Simulation summary

MnSeI in Pmmn, no. 59 by DFT-HSE06 → computed bandgap Eg for a single spin orientation 2.73 eV